[HSE06 on r2SCAN geometries] amorphous Ga-Zn oxide (Ga:Zn = 5:1), O atom (bonded to 3 Ga; 3.59 Å from the defect) at interstitial H (charge +1; as a hydroxyl; nearest metals Ga at 2.3 Å, Ga at 2.3 Å, Ga at 2.5 Å, Ga at 3.3 Å and Ga at 3.3 Å) (remark: such values missed their lab check; a learned potential made the glass): ¹⁷O quadrupolar coupling constant C_Q = 5.58 MHz